Computed values

Task: estimate the r²SCAN+U result for Co₂V₂O₅(SeO₃)₂ in P2₁/m.
Answer: shear modulus 37.7 GPa, Young's modulus 94.3 GPa, Poisson ratio 0.25, density 4.14 g/cm³, hydrostatic bulk modulus 59.9 GPa and universal anisotropy index 0.50

Task: estimate the r²SCAN result for La₂CuIn₈ in P4/mmm.
Answer: shear modulus 26.4 GPa, Young's modulus 68.6 GPa, Poisson ratio 0.30, density 7.48 g/cm³, hydrostatic bulk modulus 57.4 GPa and universal anisotropy index 0.23

Experiment gives Eu2BN2I (monoclinic) a density of 5.57 g/cm³ (X-ray density from lattice parameters).
Task: estimate the r²SCAN result for Eu₂BN₂I in P2₁/m.
Answer: shear modulus 16.4 GPa, Young's modulus 43.0 GPa, Poisson ratio 0.31, density 5.69 g/cm³, hydrostatic bulk modulus 37.2 GPa and universal anisotropy index 0.47

Q: What does r²SCAN give for La₂Pd₆BAs in R3̄m?
A: The shear modulus is 39.5 GPa, the Young's modulus is 107 GPa, the Poisson ratio is 0.35, the density is 9.01 g/cm³, the hydrostatic bulk modulus is 122 GPa and the universal anisotropy index is 0.53.